Computed values

BaGa2IrMg (space group P4/mmm, no. 123); DFT (r2SCAN); unscreened free-carrier plasma energy ħω_p 2.71 eV; unscreened plasma energy (minimum over polarisation directions) 2.62 eV; energy of the lowest-lying plasmon 12.23 eV; solar absorptance of an opaque sample 59 %; daylight transmittance of a 10 nm film 29 %; hyperbolic window width 0.00 eV
La3Cu4Zn4 (space group Immm); DFT (r2SCAN); unscreened free-carrier plasma energy ħω_p 3.50 eV; unscreened plasma energy (minimum over polarisation directions) 3.04 eV; energy of the lowest-lying plasmon 12.29 eV; plasmonic quality factor −ε1/ε2 at 633 nm 0.66; solar absorptance of an opaque sample 33 %; daylight transmittance of a 10 nm film 29 %